Compound  System  Functional  Remark  Result
bare Rh(111)  Cl atom (bonded to Al) of intact adsorbed AlCl3, coverage 1.01 per nm²  r2SCAN on r2SCAN+rVV10 geometries  at best metastable, as a reacted form is lower  Q_Bader of Cl (ground state) -0.79 e; Bader charge of Cl with the core hole (hole charge included) -0.03 e; Bader electrons gained by the adsorbate upon core-hole creation (overestimates the charge transfer) 0.48
amorphous phase of In-Ga-Zn-O with 3:1:1 cation stoichiometry  O atom (bonded to 2 In and 1 Ga; 2.69 Å from the defect) at interstitial H (charge +1; as a hydroxyl; nearest metals Zn at 2.4 Å, In at 2.6 Å, Ga at 2.7 Å, In at 3.1 Å and In at 3.1 Å)  r2SCAN  such values missed their lab check; a learned potential made the glass; the sign means little, as η is near 1  electric quadrupole coupling constant C_Q of the O-17 nucleus -4.64 MHz; asymmetry parameter of the nuclear quadrupole interaction 0.98